Simulation summary

Crystal; Space group; Functional; Elastic constant C11 [GPa]; Elastic constant C12 [GPa]; Elastic constant C13 [GPa]; Elastic constant C33 [GPa]; Elastic constant C44 [GPa]; Elastic constant C66 [GPa]
tetragonal LaRh4In6; I-42m; r²SCAN; 151; 77.6; 75.1; 177; 30.7; 22.9